Simulation summary

Task: estimate the r2SCAN+rVV10 result for PtAsTe4 (#12).
Answer: Pt 5d orbital occupancy per atom 8.8, E_F-referenced center of mass of the occupied Pt 5d partial DOS -4.19 eV, As 4s orbital occupancy per atom 1.9, E_F-referenced center of mass of the occupied As 4s partial DOS -10.98 eV, As 4p orbital occupancy per atom 3.2 and E_F-referenced center of mass of the occupied As 4p partial DOS -4.29 eV